DFT results

Calculations on Cu1 In2 S2 Se2 (No. 5) with r2SCAN+rVV10 yield an elastic constant C44 of 19.9 GPa, an elastic constant C55 of 2.6 GPa, an elastic constant C66 of 21.1 GPa, an elastic constant C15 of 3.2 GPa, an elastic constant C25 of 1.5 GPa and an elastic constant C35 of 0.3 GPa.